r2SCAN+DMFT at 600 K with a fixed double counting, paramagnetic gives τ-AlMn (P4/mmm) (double counting: fixed, kelvin: 600) an E_g (DMFT, paramagnetic) of 0.0 eV and a largest equal-time local moment ⟨m_z²⟩^(1/2) from dynamical mean-field theory (DMFT) of 2.82 μB. DFT (PBEsol) gives Ga8Ni3Y3 (Cm) a magnetization M of 0.00 μ_B/atom.